Simulation summary

| crystal | space group | method | result | experiment |
|---|---|---|---|---|
| LaMnSi | Pnma | DFT-HSE06 | volumetric mass density 5.39 g/cm3; formation energy ΔE_cp relative to the most competing phases 27 meV atom⁻¹ | - |
| Ti₁₁OsO₂₄ | C222 | r²SCAN+U | volumetric mass density 4.40 g/cm3; formation energy ΔE_cp relative to the most competing phases 34 meV atom⁻¹ | - |
| ScV5O14 | P4/n | r²SCAN+U | volumetric mass density 3.17 g/cm3 | - |
| Hf₂CAs₂ | P3̄m1 | DFT-r2SCAN | volumetric mass density 9.07 g/cm3; crystal binding energy relative to isolated atoms 5.91 eV per atom; DOS at the Fermi level 0.246 per eV per atom | - |
| Li₂Ni₂Ga₂Si | R3̄m | DFT-PBEsol | volumetric mass density 5.92 g/cm3; formation energy ΔE_cp relative to the most competing phases 66 meV atom⁻¹; DOS at the Fermi level 0.23 per eV per atom | - |
| ScTaO4 | P-421m | DFT-r2SCAN | volumetric mass density 6.78 g/cm3; formation energy ΔE_cp relative to the most competing phases 19 meV atom⁻¹; crystal binding energy relative to isolated atoms 7.35 eV per atom | - |
| Ru₂ZrGa | P4/mmm | DFT-r2SCAN | volumetric mass density 9.87 g/cm3; formation energy ΔE_cp relative to the most competing phases 2 meV atom⁻¹; crystal binding energy relative to isolated atoms 5.88 eV per atom; DOS at the Fermi level 0.53 per eV per atom | - |
| Sc₃CSe₂ | P3̄m1 | DFT-r2SCAN | volumetric mass density 4.78 g/cm3; formation energy ΔE_cp relative to the most competing phases 38 meV atom⁻¹; crystal binding energy relative to isolated atoms 5.64 eV per atom; DOS at the Fermi level 0.33 per eV per atom | - |
| Cu₃CdPd₁₂S₇ | R3m | DFT-r2SCAN | volumetric mass density 8.31 g/cm3; formation energy ΔE_cp relative to the most competing phases 31 meV atom⁻¹; crystal binding energy relative to isolated atoms 3.93 eV per atom; DOS at the Fermi level 0.39 per eV per atom | - |
| ReAlGe | I4mm | DFT-r2SCAN | volumetric mass density 11.13 g/cm3; crystal binding energy relative to isolated atoms 5.27 eV per atom | - |
| Cd4ZnTe2Se3 | R3m | DFT-r2SCAN | volumetric mass density 5.58 g/cm3; formation energy ΔE_cp relative to the most competing phases 30 meV atom⁻¹; crystal binding energy relative to isolated atoms 2.46 eV per atom | - |
| BeCN₂ | Pmma | DFT-r2SCAN | volumetric mass density 2.15 g/cm3; formation energy ΔE_cp relative to the most competing phases 95 meV atom⁻¹; crystal binding energy relative to isolated atoms 5.74 eV per atom | - |
| ZnGa₂GeP₄ | I4̄2m | DFT-r2SCAN | volumetric mass density 4.15 g/cm3; formation energy ΔE_cp relative to the most competing phases 1 meV atom⁻¹; crystal binding energy relative to isolated atoms 3.48 eV per atom | - |
| 3R β-CuSCN | R3m | DFT-r2SCAN | volumetric mass density 2.98 g/cm3; formation energy ΔE_cp relative to the most competing phases 286 meV atom⁻¹; crystal binding energy relative to isolated atoms 4.68 eV per atom | CuSCN (phase not stated): density 2.8 g/cm³ |
| D023-ZrGa3 | I4/mmm | revTPSS | volumetric mass density 7.46 g/cm3; DOS at the Fermi level 0.22 per eV per atom | - |
| Sc₂SiO₅ | P2₁/c | DFT-r2SCAN | volumetric mass density 3.71 g/cm3; formation energy ΔE_cp relative to the most competing phases 28 meV atom⁻¹; crystal binding energy relative to isolated atoms 6.91 eV per atom | Sc2SiO5 (C2/c): density 3.49 g/cm³ |
| CuCrP₂S₆ | P2₁/c | r²SCAN+rVV10 | volumetric mass density 3.12 g/cm3; formation energy ΔE_cp relative to the most competing phases -5 meV atom⁻¹; crystal binding energy relative to isolated atoms 3.85 eV per atom | - |
| V2OsB2 | Pmmn | DFT-r2SCAN | volumetric mass density 10.42 g/cm3; formation energy ΔE_cp relative to the most competing phases 65 meV atom⁻¹; crystal binding energy relative to isolated atoms 6.60 eV per atom; DOS at the Fermi level 0.35 per eV per atom | - |
| Ir₂Si₃S₃ | R3̄ | DFT-r2SCAN | volumetric mass density 6.88 g/cm3; formation energy ΔE_cp relative to the most competing phases 2 meV atom⁻¹; crystal binding energy relative to isolated atoms 5.37 eV per atom | - |
| ScWC₂ | Fd3̄m | DFT-r2SCAN | volumetric mass density 9.46 g/cm3; formation energy ΔE_cp relative to the most competing phases -18 meV atom⁻¹; crystal binding energy relative to isolated atoms 7.28 eV per atom; DOS at the Fermi level 0.26 per eV per atom | - |
| Pb₄Ru₄O₁₃ | Pmma | DFT-r2SCAN | volumetric mass density 8.75 g/cm3; crystal binding energy relative to isolated atoms 4.72 eV per atom; DOS at the Fermi level 0.299 per eV per atom | - |
| ScAl₃C₃ | P6₃/mmc | r²SCAN+rVV10 | volumetric mass density 3.33 g/cm3; formation energy ΔE_cp relative to the most competing phases -84 meV atom⁻¹; crystal binding energy relative to isolated atoms 6.02 eV per atom | - |
| Sc₂Te₃ | P2₁/m | DFT-PBEsol | volumetric mass density 5.45 g/cm3; formation energy ΔE_cp relative to the most competing phases 27 meV atom⁻¹; DOS at the Fermi level 0.07 per eV per atom | Sc2Te3 (hexagonal): density 5.29 g/cm³ (298 K) |
| ZnSeO₄ | Pnma | r²SCAN+rVV10 | volumetric mass density 4.72 g/cm3; formation energy ΔE_cp relative to the most competing phases -42 meV atom⁻¹; crystal binding energy relative to isolated atoms 3.71 eV per atom | - |